Crystal  System  Method  Remark  E(0/-2) − EV in terms of the 4H-SiC valence band edge [eV]
interstitial oxygen near the 4H-SiC(11̄00)/SiO₂ interface  d = 5.5 Å into 4H-SiC (interface 2), q = 0: 1 C + 1 Si bonded, q = -2: 4 Si bonded  TASK  one site in one model; its depth differs with its charge; the same calculation in HSE06 missed its lab check  2.10